Calculated properties

formula, space group, system, functional, remark, result
Hg5Zn2Se3Te4, R3m, -, Stillinger-Weber (force field), without LO-TO splitting, highest Γ-point phonon frequency 286 cm⁻¹
ZnGa2GeO6, "P-3m1, No. 164", -, rev-vdW-DF2, without LO-TO splitting, highest Γ-point phonon frequency 767 cm⁻¹
Sn3Ge2Si3, "P3m1, No. 156", at a pressure of 2 GPa, MACE-MPA-0 (machine-learned potential), -, atomic volume 25.5 Å3/atom
chalcopyrite MgSiAs2, "I-42d, No. 122", shear strain of +2.25% between the [100] and [001] directions, QSGW, -, absorption edge at α = 10 μm⁻¹ 3.031 eV; optical reflectivity at a wavelength of 589 nm 27.63 %; refractive index n (λ = 589 nm) 3.216; k (589 nm) 0.000; refractive index n (λ = 193 nm) 1.780; k (193 nm) 2.486